DFT results

Compound; Space group; System; Method; Result; lab value
TiTaFe3Al; P63mc, No. 186; -; r²SCAN; calculated energy band gap 0.0 eV; -
Ti3Ta2Os5; P4/mmm, No. 123; -; GGA-PBE; total magnetic moment per atom 0.0 μB per atom; -
Ca2ZnAl3; R-3m; -; r²SCAN; formation energy per atom -0.3 eV per atom; -
Na2CrCl4; C2/c, No. 15; -; r2SCAN+U+rVV10; formation energy per atom -1.7 eV per atom; -
CaDyScSe4; P2/m; -; r2SCAN+rVV10; "ρ 4.97 g cm⁻³; signed distance to the hull of all other phases (positive above) 10 meV/atom"; -
Li2Ag2O3; I-4m2, No. 119; -; r²SCAN; calculated energy band gap 0.0 eV; -
L12 Ni3Cu; -; double counting: fixed, kelvin: 600; PBEsol+DMFT at 600 K with a fixed double counting; spectral weight on magnetic ions normalised to the total at the poorer edge of the DMFT energy gap, assigned 0 if there is no gap or a broad band sets it 0.0 %; -
Pd3S4Cl2; P-1, No. 2; -; rev-vdW-DF2; V/N 20 Å^3/atom; -
Ba(OH)2; Imm2; -; r2SCAN+rVV10; formation energy per atom -1.9 eV per atom; Ba(OH)2 (phase not stated): formation enthalpy -945 kJ/mol, or -1.96 eV/atom (298 K)
BaBeSiO4; Cm; -; r²SCAN; V/N 14 Å^3/atom; -
KBiZrS4; Pmma, No. 51; -; r2SCAN+rVV10; formation energy per atom -1.3 eV per atom; -
BiSb; Cmc21; -; r2SCAN+D4; total magnetic moment per atom 0.0 μB per atom; -